| crystal | symmetry | case | method | remark | result |
|---|---|---|---|---|---|
| Rh2Ge | - | (100) film, about 11 Å thick, with Co for the outermost Rh | PBEsol | - | electronic DOS in a window of about ±0.2 eV centered on the Fermi energy 0.949 states/eV per atom; spin polarization around the Fermi energy -29.57 %; max. atomic spin moment ms 1.564 μB |
| MnCo₃ | P6̄m2 | neutral Mn vacancy, 36-atom cell | r2SCAN | - | electronic DOS in a window of about ±0.4 eV centered on the Fermi energy 0.904 states/eV per atom; spin polarization around the Fermi energy -68.50 %; max. atomic spin moment ms 3.575 μB |
| zirconium(IV) nitride (Zr₃N₄) | R3̄m | C incorporated on the N sublattice (3-fold site), 1 in 28 | SevenNet-0+D3(BJ) (machine-learned potential) | - | substitution energy E_sub 2.14 eV |
| LiBaBi | P4/nmm | - | HSE06 | - | calculated lowest direct band-gap energy E_dir 0.656 eV |
| BaAl₂B₂O₇ | R32 | - | PBEsol | - | threshold energy for strong absorption (10 per micrometer) 6.230 eV; R at 589 nm 5.960 %; real part of the complex refractive index at 589 nm 1.646; optical constant k at λ = 589 nm 0.000; real part of the complex refractive index at 193 nm 1.991; optical constant k at λ = 193 nm 0.221 |
| PdAu3In3Sn3 | P3m1 | neutral Sn vacancy (4-fold site), 30-atom cell | PBEsol | doubtful | electronic DOS in a window of about ±0.4 eV centered on the Fermi energy 0.378 states/eV per atom |
| 211 MAX phase Ta₂AlC | - | Ir incorporated on the Ta sublattice, 1 in 16 | MACE-MPA-0 (machine-learned potential) | - | substitution energy E_sub 1.76 eV |
| MnNi₂Zn(110) surface | Fm3̄m | 6.0 Å film | HSE06 | - | electronic DOS in a window of about ±0.2 eV centered on the Fermi energy 0.255 states/eV per atom; max. atomic spin moment ms 4.249 μB |
| Ta₃Al₂C | P4₁32 | Zn incorporated on the Al sublattice, 1 in 8 | SCAN | doubtful: it includes the strain energy of another functional's geometry | substitution energy E_sub 0.09 eV |
| tin disulfide (SnS₂) | R3̄m | Be incorporated on the Sn sublattice (site 2 of 2), 1 in 12 | r2SCAN+D3(BJ) | doubtful: a label or description may not fit the structure that was computed | doped-site bond distance d_avg, averaged over the 6 nearest neighbours 2.397 Å |
| chalcopyrite CuInS2 | I-42d | Bi substituting for In, 1 in 8 | PBEsol | - | substitution energy E_sub 1.40 eV |
| scandium oxyfluoride (ScOF) | Fddd | neutral O vacancy, 48-atom cell | HSE06 | - | mean outward NN displacement Δr around the defect -0.001 Å; maximum atomic displacement in the host lattice 0.139 Å |
| Mg₂HfZrRh₄ | P4/mmm | Ta incorporated on the Hf sublattice, 1 in 4 | r2SCAN+rVV10 | - | electronic DOS in a window of about ±0.4 eV centered on the Fermi energy 0.331 states/eV per atom |
| LaYBi(100) surface | P4/nmm | 9.2 Å film | r2SCAN | - | specific surface energy 0.95 J/m² |
| Zr₃Te₂Se | R32 | - | PET-OMAD-S (machine-learned potential) | - | G_VRH 65.64 GPa; polycrystalline Young's modulus (Hill) 162.9 GPa; ω_max(Γ) of the simulation cell 234.5 cm^-1; excess enthalpy over a mechanical mixture of P6̄m2 ZrTe and P6̄m2 ZrSe 42.66 meV atom⁻¹; ν_VRH 0.241; longitudinal sound velocity vl (polycrystalline) 5.034 km s⁻¹ |
| BeZn₂SSe₂(100) surface | Imm2 | 5.7 Å film | sX-LDA | - | ionisation energy 6.46 eV |
| In₂SSe₂ | C2/m | ultrathin sheet, 1 layer | rVV10 | - | ionisation energy 6.23 eV |
| Cr3Se4 | P-1 | neutral Se vacancy (4-fold site), 28-atom cell, Cr-rich | MS0 | doubtful: it includes the strain energy of another functional's geometry | E_f 1.04 eV |
| Nb₂PdSi₂ | P4/mbm | - | PET-MAD-S 1.6 (machine-learned potential) | - | wavenumber of the lowest-lying optical phonon at the Brillouin zone centre (negative if imaginary) 111.0 cm^-1 |
| nickel diselenide (NiSe₂) | I4₁/amd | (001)-oriented surface, 9.7 Å film | HSE06 | - | calculated bandgap 0.00 eV |
| Ti₄In₃(101̄1) surface | P6₃/m | 7.8 Å film | PBEsol | - | work function φ 4.01 eV |
| Cd₃HgGe₂Te₈ | C2 | - | PET-MAD-S 1.6 (machine-learned potential) | - | formation energy per atom -0.29 eV atom⁻¹ |
| IrCo3Ni2 | P3m1 | (11-20) surface, 3.8 Å film | HISS | doubtful: it includes the strain energy of another functional's geometry | specific surface energy 1.76 J/m² |
| CoPtPdCu | P4mm | Ni incorporated on the Co sublattice, 1 in 8 | SOGGA11 | doubtful | total spin moment ms of the cell 18.68 μB |